Simulation summary

Task: estimate the r2SCAN+rVV10 result for the reaction O-H* + MoCl5 → O-MoCl4* + HCl at a full inhibitor layer of (dimethylamino)dimethyl(octyl)silane (bound by SiMe2(nOct)(NMe2) + H* → SiC10H23* + C2H7N; 2.8 per nm²) on amorphous SiO2 surface with an OH density of 4.1 nm⁻² (1.45 nm² cell) (remark: an unconfirmed saddle; one patch of a glass that a learned potential made; the slab has a lower form).
Answer: net Bader charge of the reacting O atom at the TS -1.42 e, net Bader charge of the reacting H atom at the TS 0.53 e, net Bader charge of the reacting Mo atom at the TS 2.12 e and net Bader charge of the reacting Cl atom at the TS -0.53 e

Task: estimate the r2SCAN+rVV10 result for the reaction [C2H3O2]* + Mo(CO)6 → [C2H3O2]Mo(CO)5* + CO at a full inhibitor layer of acetic acid (bound by AcOH → C2H3O2* + ½ H2; 5.6 per nm²), less one molecule per cell, on bare TiN(100) (1.78 nm² cell).
Answer: net Bader charge of the reacting O atom at the TS -1.27 e, net Bader charge of the reacting Mo atom at the TS 1.41 e and net Bader charge of the reacting C atom at the TS 0.98 e

Task: estimate the r2SCAN+rVV10 result for the reaction Ru(dmbd)(CO)3 → RuC9H10O3* (in which the surface's O-H bond parts; Ru(dmbd)(CO)3 = tricarbonyl(2,3-dimethylbutadiene)ruthenium) on hydroxylated monoclinic HfO2(-111), with 2.3 terminal OH and 2.3 bridging OH per nm² (1.31 nm² cell).
Answer: net Bader charge of the reacting O atom at the TS -1.23 e, net Bader charge of the reacting H atom at the TS 0.65 e and net Bader charge of the reacting C atom at the TS 1.03 e

Q: What does r2SCAN+rVV10 give for the reaction [C4H9O3P]H* + MoO2Cl2 → [C4H9O3P]MoO2Cl* + HCl at a full inhibitor layer of butylphosphonic acid (bound by BuPO3H2 + OH* → PC4H10O3* + H2O; 1.4 per nm²) on amorphous WO3 with 4.1 OH per nm² (a model of tungsten's native oxide) (1.46 nm² cell) (remark: one patch of a glass that a learned potential made)?
A: The net Bader charge of the reacting O atom at the TS is -1.49 e, the net Bader charge of the reacting H atom at the TS is 0.50 e, the net Bader charge of the reacting Mo atom at the TS is 2.63 e and the net Bader charge of the reacting Cl atom at the TS is -0.48 e.

Q: What does r2SCAN+rVV10 give for the reaction O-[C5H10F3Si]* + MoO2Cl2 → O-MoO2Cl* + [C5H10F3Si]Cl at a full inhibitor layer of (dimethylamino)dimethyl(3,3,3-trifluoropropyl)silane (bound by SiMe2(C2H4CF3)(NMe2) + H* → SiC5H10F3* + C2H7N; 1.8 per nm²), less one molecule per cell, on amorphous Al2O3 surface with an OH density of 7.2 nm⁻² (1.11 nm² cell) (remark: one patch of a glass that a learned potential made; the slab has a lower form)?
A: The net Bader charge of the reacting O atom at the TS is -1.44 e, the net Bader charge of the reacting Si atom at the TS is 2.92 e, the net Bader charge of the reacting Mo atom at the TS is 2.59 e and the net Bader charge of the reacting Cl atom at the TS is -0.65 e.

Task: estimate the r2SCAN+rVV10 result for the reaction O-H* + Ru(EtCp)2 → O-Ru(EtCp)* + EtCpH (Ru(EtCp)2 = bis(ethylcyclopentadienyl)ruthenium) at a full inhibitor layer of aniline (bound by aniline + OH* → C6H6N* + H2O; 3.8 per nm²), less one molecule per cell, on native-oxide model for ruthenium consisting of a disordered RuO2 layer on Ru(0001) with 3.8 OH per square nanometre (1.57 nm² cell) (remark: its electronic state is in doubt; one patch of a glass that a learned potential made).
Answer: net Bader charge of the reacting O atom at the TS -0.93 e, net Bader charge of the reacting H atom at the TS 0.39 e, net Bader charge of the reacting Ru atom at the TS 0.85 e and net Bader charge of the reacting C atom at the TS -0.14 e

Task: estimate the r2SCAN+rVV10 result for the reaction O-[C3H9Si]* + MoCl5 → O-MoCl4* + [C3H9Si]Cl at a full inhibitor layer of (dimethylamino)trimethylsilane (bound by SiMe3(NMe2) + H* → SiC3H9* + C2H7N; 2.8 per nm²) on OH-terminated wurtzite ZnO(0001) with a bridging hydroxyl density of 5.6 nm⁻² (1.44 nm² cell) (remark: a surface atom is drawn up, over an unknown barrier; may be too low, as electrons probably enter the slab's coarsely sampled conduction band; other bonds change too; the polar slab has an unscreened field).
Answer: net Bader charge of the reacting O atom at the TS -1.07 e, net Bader charge of the reacting Si atom at the TS 2.94 e, net Bader charge of the reacting Mo atom at the TS 2.23 e and net Bader charge of the reacting Cl atom at the TS -0.60 e